Relaxed structures from a DFT study of TiO2 (I41/amd); anatase structure, in tension along [110]

They can include metastable forms, forms that only their symmetry keeps from distorting, and reference structures, such as a clean host or a free molecule. Many lattices were held, and may come from another functional.

The crystal (TiO2), relaxed in r2SCAN with its tensile strain held at 1% and its other strains free:
{"group": "Fddd", "origin": 2, "cell": {"a": 5.32, "b": 5.395, "c": 9.543}, "sites": [["O", "16g", 0.125, 0.125, 0.4173], ["Ti", "8b", 0.125, 0.125, 0.625]]}

The crystal (TiO2), relaxed in r2SCAN with its tensile strain held at 2.5% and its other strains free:
{"group": "Fddd", "origin": 2, "cell": {"a": 5.289, "b": 5.475, "c": 9.484}, "sites": [["O", "16g", 0.125, 0.125, 0.4165], ["Ti", "8b", 0.125, 0.125, 0.625]]}

The crystal (TiO2), relaxed in r2SCAN with its tensile strain held at 5% and its other strains free:
{"group": "Fddd", "origin": 2, "cell": {"a": 5.238, "b": 5.609, "c": 9.393}, "sites": [["O", "16g", 0.125, 0.125, 0.4156], ["Ti", "8b", 0.125, 0.125, 0.625]]}

The crystal (TiO2), relaxed in r2SCAN with its tensile strain held at 7.5% and its other strains free:
{"group": "Fddd", "origin": 2, "cell": {"a": 5.187, "b": 5.742, "c": 9.314}, "sites": [["O", "16g", 0.125, 0.125, 0.4148], ["Ti", "8b", 0.125, 0.125, 0.625]]}

The crystal (TiO2), relaxed in r2SCAN with its tensile strain held at 10% and its other strains free:
{"group": "Fddd", "origin": 2, "cell": {"a": 5.14, "b": 5.876, "c": 9.242}, "sites": [["O", "16g", 0.125, 0.125, 0.4142], ["Ti", "8b", 0.125, 0.125, 0.625]]}

The crystal (TiO2), relaxed in r2SCAN with its tensile strain held at 12.5% and its other strains free:
{"group": "Fddd", "origin": 2, "cell": {"a": 5.097, "b": 6.009, "c": 9.175}, "sites": [["O", "16g", 0.125, 0.125, 0.4138], ["Ti", "8b", 0.125, 0.125, 0.625]]}

The crystal (TiO2), relaxed in r2SCAN with its tensile strain held at 15% and its other strains free:
{"group": "Fddd", "origin": 2, "cell": {"a": 5.059, "b": 6.143, "c": 9.113}, "sites": [["O", "16g", 0.125, 0.125, 0.4136], ["Ti", "8b", 0.125, 0.125, 0.625]]}

The crystal (TiO2), relaxed in r2SCAN with its tensile strain held at 17.5% and its other strains free:
{"group": "Fddd", "origin": 2, "cell": {"a": 5.024, "b": 6.277, "c": 9.057}, "sites": [["O", "16g", 0.125, 0.125, 0.4134], ["Ti", "8b", 0.125, 0.125, 0.625]]}

The crystal (TiO2), relaxed in r2SCAN with its tensile strain held at 20% and its other strains free:
{"group": "Fddd", "origin": 2, "cell": {"a": 4.994, "b": 6.41, "c": 9.003}, "sites": [["O", "16g", 0.125, 0.125, 0.4133], ["Ti", "8b", 0.125, 0.125, 0.625]]}

The crystal (TiO2), relaxed in r2SCAN with its tensile strain held at 22.5% and its other strains free:
{"group": "Fddd", "origin": 2, "cell": {"a": 4.969, "b": 6.544, "c": 8.953}, "sites": [["O", "16g", 0.125, 0.125, 0.4133], ["Ti", "8b", 0.125, 0.125, 0.625]]}

The crystal (TiO2), relaxed in r2SCAN with its tensile strain held at 25% and its other strains free:
{"group": "Fddd", "origin": 2, "cell": {"a": 4.948, "b": 6.677, "c": 8.907}, "sites": [["O", "16g", 0.125, 0.125, 0.4132], ["Ti", "8b", 0.125, 0.125, 0.625]]}

The crystal (TiO2), relaxed in r2SCAN with its tensile strain held at 27.5% and its other strains free:
{"group": "Fddd", "origin": 2, "cell": {"a": 4.931, "b": 6.811, "c": 8.861}, "sites": [["O", "16g", 0.125, 0.125, 0.4132], ["Ti", "8b", 0.125, 0.125, 0.625]]}

The crystal (TiO2), relaxed in r2SCAN with its tensile strain held at 30% and its other strains free:
{"group": "Fddd", "origin": 2, "cell": {"a": 4.918, "b": 6.944, "c": 8.819}, "sites": [["O", "16g", 0.125, 0.125, 0.4133], ["Ti", "8b", 0.125, 0.125, 0.625]]}

The crystal (TiO2), relaxed in r2SCAN with its tensile strain held at 32.5% and its other strains free:
{"group": "Fddd", "origin": 2, "cell": {"a": 4.911, "b": 7.078, "c": 8.772}, "sites": [["O", "16g", 0.125, 0.125, 0.4132], ["Ti", "8b", 0.125, 0.125, 0.625]]}

The crystal (TiO2), relaxed in r2SCAN with its tensile strain held at 35% and its other strains free:
{"group": "Fddd", "origin": 2, "cell": {"a": 4.903, "b": 7.211, "c": 8.741}, "sites": [["O", "16g", 0.125, 0.125, 0.4132], ["Ti", "8b", 0.125, 0.125, 0.625]]}

The crystal (TiO2), relaxed in r2SCAN with its tensile strain held at 37.5% and its other strains free:
{"group": "Fddd", "origin": 2, "cell": {"a": 4.904, "b": 7.345, "c": 8.69}, "sites": [["O", "16g", 0.125, 0.125, 0.413], ["Ti", "8b", 0.125, 0.125, 0.625]]}

The crystal (TiO2), relaxed in r2SCAN with its tensile strain held at 40% and its other strains free:
{"group": "Fddd", "origin": 2, "cell": {"a": 4.907, "b": 7.478, "c": 8.646}, "sites": [["O", "16g", 0.125, 0.125, 0.4128], ["Ti", "8b", 0.125, 0.125, 0.625]]}

The crystal (TiO2), relaxed in r2SCAN with its tensile strain held at 45% and its other strains free:
{"group": "Fddd", "origin": 2, "cell": {"a": 4.921, "b": 7.746, "c": 8.557}, "sites": [["O", "16g", 0.125, 0.125, 0.4121], ["Ti", "8b", 0.125, 0.125, 0.625]]}

The crystal (TiO2), relaxed in r2SCAN with its tensile strain held at 47.5% and its other strains free:
{"group": "Fddd", "origin": 2, "cell": {"a": 4.933, "b": 7.879, "c": 8.506}, "sites": [["O", "16g", 0.125, 0.125, 0.4116], ["Ti", "8b", 0.125, 0.125, 0.625]]}

The crystal (TiO2), relaxed in r2SCAN with its tensile strain held at 50% and its other strains free:
{"group": "Fddd", "origin": 2, "cell": {"a": 4.946, "b": 8.013, "c": 8.454}, "sites": [["O", "16g", 0.125, 0.125, 0.411], ["Ti", "8b", 0.125, 0.125, 0.625]]}

The crystal (TiO2), relaxed in r2SCAN with its tensile strain held at 42.5% and its other strains free:
{"group": "Fddd", "origin": 2, "cell": {"a": 4.913, "b": 7.612, "c": 8.596}, "sites": [["O", "16g", 0.125, 0.125, 0.4123], ["Ti", "8b", 0.125, 0.125, 0.625]]}

The crystal (TiO2), relaxed in PBEsol with its tensile strain held at 1% and its other strains free:
{"group": "Fddd", "origin": 2, "cell": {"a": 5.31, "b": 5.385, "c": 9.51}, "sites": [["O", "16g", 0.125, 0.125, 0.4169], ["Ti", "8b", 0.125, 0.125, 0.625]]}

The crystal (TiO2), relaxed in PBEsol with its tensile strain held at 2.5% and its other strains free:
{"group": "Fddd", "origin": 2, "cell": {"a": 5.278, "b": 5.465, "c": 9.449}, "sites": [["O", "16g", 0.125, 0.125, 0.4161], ["Ti", "8b", 0.125, 0.125, 0.625]]}

The crystal (TiO2), relaxed in PBEsol with its tensile strain held at 5% and its other strains free:
{"group": "Fddd", "origin": 2, "cell": {"a": 5.224, "b": 5.598, "c": 9.362}, "sites": [["O", "16g", 0.125, 0.125, 0.4151], ["Ti", "8b", 0.125, 0.125, 0.625]]}

The crystal (TiO2), relaxed in PBEsol with its tensile strain held at 7.5% and its other strains free:
{"group": "Fddd", "origin": 2, "cell": {"a": 5.173, "b": 5.731, "c": 9.275}, "sites": [["O", "16g", 0.125, 0.125, 0.4141], ["Ti", "8b", 0.125, 0.125, 0.625]]}

The crystal (TiO2), relaxed in PBEsol with its tensile strain held at 10% and its other strains free:
{"group": "Fddd", "origin": 2, "cell": {"a": 5.123, "b": 5.864, "c": 9.203}, "sites": [["O", "16g", 0.125, 0.125, 0.4135], ["Ti", "8b", 0.125, 0.125, 0.625]]}

The crystal (TiO2), relaxed in PBEsol with its tensile strain held at 12.5% and its other strains free:
{"group": "Fddd", "origin": 2, "cell": {"a": 5.077, "b": 5.998, "c": 9.136}, "sites": [["O", "16g", 0.125, 0.125, 0.4131], ["Ti", "8b", 0.125, 0.125, 0.625]]}

The crystal (TiO2), relaxed in PBEsol with its tensile strain held at 15% and its other strains free:
{"group": "Fddd", "origin": 2, "cell": {"a": 5.036, "b": 6.131, "c": 9.074}, "sites": [["O", "16g", 0.125, 0.125, 0.4128], ["Ti", "8b", 0.125, 0.125, 0.625]]}

The crystal (TiO2), relaxed in PBEsol with its tensile strain held at 17.5% and its other strains free:
{"group": "Fddd", "origin": 2, "cell": {"a": 4.999, "b": 6.264, "c": 9.019}, "sites": [["O", "16g", 0.125, 0.125, 0.4126], ["Ti", "8b", 0.125, 0.125, 0.625]]}

The crystal (TiO2), relaxed in PBEsol with its tensile strain held at 20% and its other strains free:
{"group": "Fddd", "origin": 2, "cell": {"a": 4.966, "b": 6.397, "c": 8.966}, "sites": [["O", "16g", 0.125, 0.125, 0.4124], ["Ti", "8b", 0.125, 0.125, 0.625]]}

The crystal (TiO2), relaxed in PBEsol with its tensile strain held at 22.5% and its other strains free:
{"group": "Fddd", "origin": 2, "cell": {"a": 4.937, "b": 6.531, "c": 8.918}, "sites": [["O", "16g", 0.125, 0.125, 0.4124], ["Ti", "8b", 0.125, 0.125, 0.625]]}

The crystal (TiO2), relaxed in PBEsol with its tensile strain held at 25% and its other strains free:
{"group": "Fddd", "origin": 2, "cell": {"a": 4.914, "b": 6.664, "c": 8.871}, "sites": [["O", "16g", 0.125, 0.125, 0.4124], ["Ti", "8b", 0.125, 0.125, 0.625]]}

The crystal (TiO2), relaxed in PBEsol with its tensile strain held at 27.5% and its other strains free:
{"group": "Fddd", "origin": 2, "cell": {"a": 4.894, "b": 6.797, "c": 8.831}, "sites": [["O", "16g", 0.125, 0.125, 0.4124], ["Ti", "8b", 0.125, 0.125, 0.625]]}

The crystal (TiO2), relaxed in PBEsol with its tensile strain held at 30% and its other strains free:
{"group": "Fddd", "origin": 2, "cell": {"a": 4.88, "b": 6.931, "c": 8.782}, "sites": [["O", "16g", 0.125, 0.125, 0.4123], ["Ti", "8b", 0.125, 0.125, 0.625]]}

The crystal (TiO2), relaxed in PBEsol with its tensile strain held at 32.5% and its other strains free:
{"group": "Fddd", "origin": 2, "cell": {"a": 4.866, "b": 7.064, "c": 8.754}, "sites": [["O", "16g", 0.125, 0.125, 0.4124], ["Ti", "8b", 0.125, 0.125, 0.625]]}

The crystal (TiO2), relaxed in PBEsol with its tensile strain held at 35% and its other strains free:
{"group": "Fddd", "origin": 2, "cell": {"a": 4.862, "b": 7.197, "c": 8.701}, "sites": [["O", "16g", 0.125, 0.125, 0.4122], ["Ti", "8b", 0.125, 0.125, 0.625]]}

The crystal (TiO2), relaxed in PBEsol with its tensile strain held at 37.5% and its other strains free:
{"group": "Fddd", "origin": 2, "cell": {"a": 4.853, "b": 7.33, "c": 8.665}, "sites": [["O", "16g", 0.125, 0.125, 0.4121], ["Ti", "8b", 0.125, 0.125, 0.625]]}

The crystal (TiO2), relaxed in PBEsol with its tensile strain held at 40% and its other strains free:
{"group": "Fddd", "origin": 2, "cell": {"a": 4.859, "b": 7.464, "c": 8.609}, "sites": [["O", "16g", 0.125, 0.125, 0.4117], ["Ti", "8b", 0.125, 0.125, 0.625]]}

The crystal (TiO2), relaxed in PBEsol with its tensile strain held at 45% and its other strains free:
{"group": "Fddd", "origin": 2, "cell": {"a": 4.874, "b": 7.73, "c": 8.517}, "sites": [["O", "16g", 0.125, 0.125, 0.4109], ["Ti", "8b", 0.125, 0.125, 0.625]]}

The crystal (TiO2), relaxed in PBEsol with its tensile strain held at 47.5% and its other strains free:
{"group": "Fddd", "origin": 2, "cell": {"a": 4.882, "b": 7.864, "c": 8.47}, "sites": [["O", "16g", 0.125, 0.125, 0.4104], ["Ti", "8b", 0.125, 0.125, 0.625]]}

The crystal (TiO2), relaxed in PBEsol with its tensile strain held at 50% and its other strains free:
{"group": "Fddd", "origin": 2, "cell": {"a": 4.895, "b": 7.997, "c": 8.405}, "sites": [["O", "16g", 0.125, 0.125, 0.4095], ["Ti", "8b", 0.125, 0.125, 0.625]]}

The crystal (TiO2), relaxed in PBEsol with its tensile strain held at 42.5% and its other strains free:
{"group": "Fddd", "origin": 2, "cell": {"a": 4.864, "b": 7.597, "c": 8.558}, "sites": [["O", "16g", 0.125, 0.125, 0.4111], ["Ti", "8b", 0.125, 0.125, 0.625]]}

The crystal (TiO2), relaxed in RPBE with its tensile strain held at 1% and its other strains free:
{"group": "Fddd", "origin": 2, "cell": {"a": 5.387, "b": 5.46, "c": 9.755}, "sites": [["O", "16g", 0.125, 0.125, 0.4187], ["Ti", "8b", 0.125, 0.125, 0.625]]}

The crystal (TiO2), relaxed in RPBE with its tensile strain held at 2.5% and its other strains free:
{"group": "Fddd", "origin": 2, "cell": {"a": 5.36, "b": 5.541, "c": 9.689}, "sites": [["O", "16g", 0.125, 0.125, 0.418], ["Ti", "8b", 0.125, 0.125, 0.625]]}

The crystal (TiO2), relaxed in RPBE with its tensile strain held at 5% and its other strains free:
{"group": "Fddd", "origin": 2, "cell": {"a": 5.315, "b": 5.676, "c": 9.593}, "sites": [["O", "16g", 0.125, 0.125, 0.4171], ["Ti", "8b", 0.125, 0.125, 0.625]]}

The crystal (TiO2), relaxed in RPBE with its tensile strain held at 7.5% and its other strains free:
{"group": "Fddd", "origin": 2, "cell": {"a": 5.273, "b": 5.812, "c": 9.496}, "sites": [["O", "16g", 0.125, 0.125, 0.4162], ["Ti", "8b", 0.125, 0.125, 0.625]]}

The crystal (TiO2), relaxed in RPBE with its tensile strain held at 10% and its other strains free:
{"group": "Fddd", "origin": 2, "cell": {"a": 5.23, "b": 5.947, "c": 9.425}, "sites": [["O", "16g", 0.125, 0.125, 0.4158], ["Ti", "8b", 0.125, 0.125, 0.625]]}

The crystal (TiO2), relaxed in RPBE with its tensile strain held at 12.5% and its other strains free:
{"group": "Fddd", "origin": 2, "cell": {"a": 5.196, "b": 6.082, "c": 9.343}, "sites": [["O", "16g", 0.125, 0.125, 0.4152], ["Ti", "8b", 0.125, 0.125, 0.625]]}

The crystal (TiO2), relaxed in RPBE with its tensile strain held at 15% and its other strains free:
{"group": "Fddd", "origin": 2, "cell": {"a": 5.161, "b": 6.217, "c": 9.287}, "sites": [["O", "16g", 0.125, 0.125, 0.4152], ["Ti", "8b", 0.125, 0.125, 0.625]]}

The crystal (TiO2), relaxed in RPBE with its tensile strain held at 17.5% and its other strains free:
{"group": "Fddd", "origin": 2, "cell": {"a": 5.136, "b": 6.352, "c": 9.211}, "sites": [["O", "16g", 0.125, 0.125, 0.4148], ["Ti", "8b", 0.125, 0.125, 0.625]]}

The crystal (TiO2), relaxed in RPBE with its tensile strain held at 20% and its other strains free:
{"group": "Fddd", "origin": 2, "cell": {"a": 5.106, "b": 6.487, "c": 9.179}, "sites": [["O", "16g", 0.125, 0.125, 0.4151], ["Ti", "8b", 0.125, 0.125, 0.625]]}

The crystal (TiO2), relaxed in RPBE with its tensile strain held at 22.5% and its other strains free:
{"group": "Fddd", "origin": 2, "cell": {"a": 5.086, "b": 6.623, "c": 9.124}, "sites": [["O", "16g", 0.125, 0.125, 0.415], ["Ti", "8b", 0.125, 0.125, 0.625]]}

The crystal (TiO2), relaxed in RPBE with its tensile strain held at 25% and its other strains free:
{"group": "Fddd", "origin": 2, "cell": {"a": 5.067, "b": 6.758, "c": 9.067}, "sites": [["O", "16g", 0.125, 0.125, 0.415], ["Ti", "8b", 0.125, 0.125, 0.625]]}

The crystal (TiO2), relaxed in RPBE with its tensile strain held at 27.5% and its other strains free:
{"group": "Fddd", "origin": 2, "cell": {"a": 5.059, "b": 6.893, "c": 9.015}, "sites": [["O", "16g", 0.125, 0.125, 0.415], ["Ti", "8b", 0.125, 0.125, 0.625]]}

The crystal (TiO2), relaxed in RPBE with its tensile strain held at 30% and its other strains free:
{"group": "Fddd", "origin": 2, "cell": {"a": 5.054, "b": 7.028, "c": 8.983}, "sites": [["O", "16g", 0.125, 0.125, 0.4152], ["Ti", "8b", 0.125, 0.125, 0.625]]}

The crystal (TiO2), relaxed in RPBE with its tensile strain held at 32.5% and its other strains free:
{"group": "Fddd", "origin": 2, "cell": {"a": 5.053, "b": 7.163, "c": 8.94}, "sites": [["O", "16g", 0.125, 0.125, 0.4153], ["Ti", "8b", 0.125, 0.125, 0.625]]}

The crystal (TiO2), relaxed in RPBE with its tensile strain held at 35% and its other strains free:
{"group": "Fddd", "origin": 2, "cell": {"a": 5.05, "b": 7.298, "c": 8.909}, "sites": [["O", "16g", 0.125, 0.125, 0.4154], ["Ti", "8b", 0.125, 0.125, 0.625]]}

The crystal (TiO2), relaxed in RPBE with its tensile strain held at 37.5% and its other strains free:
{"group": "Fddd", "origin": 2, "cell": {"a": 5.053, "b": 7.433, "c": 8.864}, "sites": [["O", "16g", 0.125, 0.125, 0.4154], ["Ti", "8b", 0.125, 0.125, 0.625]]}

The crystal (TiO2), relaxed in RPBE with its tensile strain held at 42.5% and its other strains free:
{"group": "Fddd", "origin": 2, "cell": {"a": 5.068, "b": 7.704, "c": 8.802}, "sites": [["O", "16g", 0.125, 0.125, 0.4154], ["Ti", "8b", 0.125, 0.125, 0.625]]}

The crystal (TiO2), relaxed in RPBE with its tensile strain held at 45% and its other strains free:
{"group": "Fddd", "origin": 2, "cell": {"a": 5.082, "b": 7.839, "c": 8.772}, "sites": [["O", "16g", 0.125, 0.125, 0.4154], ["Ti", "8b", 0.125, 0.125, 0.625]]}

The crystal (TiO2), relaxed in RPBE with its tensile strain held at 47.5% and its other strains free:
{"group": "Fddd", "origin": 2, "cell": {"a": 5.096, "b": 7.974, "c": 8.736}, "sites": [["O", "16g", 0.125, 0.125, 0.4153], ["Ti", "8b", 0.125, 0.125, 0.625]]}

The crystal (TiO2), relaxed in RPBE with its tensile strain held at 40% and its other strains free:
{"group": "Fddd", "origin": 2, "cell": {"a": 5.06, "b": 7.569, "c": 8.829}, "sites": [["O", "16g", 0.125, 0.125, 0.4153], ["Ti", "8b", 0.125, 0.125, 0.625]]}
